DFT results

LaSc0.25In0.75O3/KNbO3 heterojunction on KNbO3(001) by a dielectric-dependent hybrid + SOC (remark: this method failed a lab check: barrier for electrons) → CBO (KNbO3 relative to LaSc0.25In0.75O3) -2.735 eV
K0.5Na0.5NbO3/BaHf0.75Ti0.25O3 on PrScO3(001) by a dielectric-dependent hybrid + SOC (remark: this method failed a lab check: barrier for electrons) → CBO (BaHf0.75Ti0.25O3 relative to K0.5Na0.5NbO3) 1.211 eV
ZnO/MgZnO (Mg content 31.25%) heterojunction on GaN(0001) by HSE06 + SOC → CBO (Mg0.3125Zn0.6875O relative to ZnO) 0.417 eV, calculated Eg(ZnO) 2.459 eV, calculated Eg(Mg0.3125Zn0.6875O) 3.141 eV
InAlSb (In content 87.5%)/In0.9375Ga0.0625As0.1875Sb0.8125 heterojunction on In0.5625Ga0.4375Sb(001) by HSE06 + SOC (remark: a layer has next to no gap) → CBO (In0.9375Ga0.0625As0.1875Sb0.8125 relative to In0.875Al0.125Sb) -0.384 eV, VBO (In0.875Al0.125Sb relative to In0.9375Ga0.0625As0.1875Sb0.8125) 0.052 eV, calculated Eg(In0.875Al0.125Sb) 0.344 eV, calculated Eg(In0.9375Ga0.0625As0.1875Sb0.8125) 0.013 eV
InAs0.1875P0.5Sb0.3125/GaSb heterojunction on GaSb(001) by HSE06 + SOC → CBO (GaSb relative to InAs0.1875P0.5Sb0.3125) 0.541 eV, VBO (InAs0.1875P0.5Sb0.3125 relative to GaSb) -0.464 eV, calculated Eg(InAs0.1875P0.5Sb0.3125) 0.512 eV, calculated Eg(GaSb) 0.589 eV
GaSb/In0.5Ga0.5As0.625Sb0.375 heterojunction on GaSb(001) by HSE06 + SOC → CBO (In0.5Ga0.5As0.625Sb0.375 relative to GaSb) -0.622 eV, VBO (GaSb relative to In0.5Ga0.5As0.625Sb0.375) 0.249 eV, calculated Eg(GaSb) 0.589 eV, calculated Eg(In0.5Ga0.5As0.625Sb0.375) 0.216 eV
La0.5Y0.5Al0.75Sc0.25O3/PbTiO3 heterojunction on SrTiO3(001) by a dielectric-dependent hybrid + SOC (remark: this method failed a lab check: barrier for electrons) → CBO (PbTiO3 relative to La0.5Y0.5Al0.75Sc0.25O3) -3.148 eV
BaZr0.25Sn0.75O3/Y0.5Bi0.5InO3 heterojunction on La0.5Y0.5InO3(001) by a dielectric-dependent hybrid + SOC (remark: this method failed a lab check: barrier for electrons) → CBO (Y0.5Bi0.5InO3 relative to BaZr0.25Sn0.75O3) 0.813 eV
InAsP (P content 93.75%)/InAlAs (In content 31.25%) heterojunction on InP(001) by HSE06 + SOC → CBO (In0.3125Al0.6875As relative to InAs0.0625P0.9375) 0.517 eV, VBO (InAs0.0625P0.9375 relative to In0.3125Al0.6875As) -0.117 eV, calculated Eg(InAs0.0625P0.9375) 1.309 eV, calculated Eg(In0.3125Al0.6875As) 1.709 eV
Al0.125Ga0.875As/In0.5Ga0.5P on GaAs(110) by HSE06 + SOC → CBO (In0.5Ga0.5P relative to Al0.125Ga0.875As) 0.106 eV, VBO (Al0.125Ga0.875As relative to In0.5Ga0.5P) 0.399 eV, calculated Eg(Al0.125Ga0.875As) 1.441 eV, calculated Eg(In0.5Ga0.5P) 1.945 eV
Ba0.5Sr0.5GeO3/LaScO3 heterojunction on YScO3(001) by a dielectric-dependent hybrid + SOC (remark: this method failed a lab check: barrier for electrons) → CBO (LaScO3 relative to Ba0.5Sr0.5GeO3) 4.994 eV
In0.25Ga0.75As0.5Sb0.5/In0.0625Al0.9375As0.3125Sb0.6875 heterojunction on AlAs0.375Sb0.625(110) by HSE06 + SOC → CBO (In0.0625Al0.9375As0.3125Sb0.6875 relative to In0.25Ga0.75As0.5Sb0.5) 0.672 eV, VBO (In0.25Ga0.75As0.5Sb0.5 relative to In0.0625Al0.9375As0.3125Sb0.6875) 0.232 eV, calculated Eg(In0.25Ga0.75As0.5Sb0.5) 0.492 eV, calculated Eg(In0.0625Al0.9375As0.3125Sb0.6875) 1.396 eV
AlAs/Al0.25Ga0.75As0.875P0.125 heterojunction on GaAs(001) by HSE06 + SOC → CBO (Al0.25Ga0.75As0.875P0.125 relative to AlAs) 0.143 eV, VBO (AlAs relative to Al0.25Ga0.75As0.875P0.125) -0.398 eV, calculated Eg(AlAs) 1.971 eV, calculated Eg(Al0.25Ga0.75As0.875P0.125) 1.717 eV
SrHf0.25Ti0.75O3/K0.5Ag0.5NbO3 heterojunction on K0.5Ag0.5NbO3(001) by a dielectric-dependent hybrid + SOC (remark: this method failed a lab check: barrier for electrons) → CBO (K0.5Ag0.5NbO3 relative to SrHf0.25Ti0.75O3) -0.582 eV
K0.5Na0.5TaO3/Ba0.5Ca0.5Zr0.25Ti0.75O3 heterojunction on K0.5Na0.5TaO3(001) by a dielectric-dependent hybrid + SOC (remark: this method failed a lab check: barrier for electrons) → CBO (Ba0.5Ca0.5Zr0.25Ti0.75O3 relative to K0.5Na0.5TaO3) -0.099 eV
CdSeTe (Te content 25%)/Hg0.3125Mg0.6875Se0.1875Te0.8125 heterojunction on MgS0.125Te0.875(001) by HSE06 + SOC → CBO (Hg0.3125Mg0.6875Se0.1875Te0.8125 relative to CdSe0.75Te0.25) 0.505 eV, VBO (CdSe0.75Te0.25 relative to Hg0.3125Mg0.6875Se0.1875Te0.8125) -0.033 eV, calculated Eg(CdSe0.75Te0.25) 1.111 eV, calculated Eg(Hg0.3125Mg0.6875Se0.1875Te0.8125) 1.583 eV